DFT results

## O_ads on Pt(111) covered with one monolayer of Pd and then dosed with 1 L of O2 at 450 K
kinetic Monte Carlo on r²SCAN (VASP) results
oxygen coverage: 0.03 ML

## O/Rh(111) after exposure to 530 L of O2 at 300 K
kinetic Monte Carlo on r²SCAN (VASP, hop ceiling: 0.2) results
oxygen coverage: 0.48 ML

## O/Ru(0001) at +2% strain after exposure to 1000 L of O2 at 600 K
kinetic Monte Carlo on r²SCAN (VASP) results
oxygen coverage: 0.81 ML

## O/Ti(0001) after exposure to 10 L of O2 at 450 K
kinetic Monte Carlo on the mean of r²SCAN and BEEF-vdW results
oxygen coverage: 0.49 ML

## O/Mo(110) after exposure to 30 L of O2 at 450 K
kinetic Monte Carlo on BEEF-vdW (Quantum ESPRESSO) results
oxygen coverage: 0.96 ML

## oxygen on a monolayer of Pt on Ir(111), after 3 L of O2 at 350 K
kinetic Monte Carlo on BEEF-vdW (VASP) results
oxygen coverage: 0.00 ML

## O_ads on Au(111) covered with one monolayer of Pd and then dosed with 1 L of O2 at 700 K
kinetic Monte Carlo on BEEF-vdW (VASP) results
oxygen coverage: 0.00 ML

## O/Os(0001) after exposure to 100 L of O2 at 300 K
kinetic Monte Carlo on BEEF-vdW (Quantum ESPRESSO) results
oxygen coverage: 0.68 ML